DFT results

[HSE06 + Boltzmann transport with a constant mean free path] Bi1 Na1 (P4/mmm, #123), relaxed using the r2SCAN functional (remark: not checked against measurements; without dispersion, so weakly bound layers or chains may lie too far apart; the lattice has imaginary phonons at 295 K in one or more functionals): transverse orbital magnetoresistance Δρ/ρ (averaged over three axes, with field times mean free path at 100 T nm) = 1.4 %, transverse orbital magnetoresistance Δρ/ρ (averaged over three axes, with field times mean free path at 1000 T nm) = 29 %, longitudinal orbital magnetoresistance Δρ/ρ (averaged over three axes, with field times mean free path at 100 T nm) = 0.36 %, longitudinal orbital magnetoresistance Δρ/ρ (averaged over three axes, with field times mean free path at 1000 T nm) = 6.0 %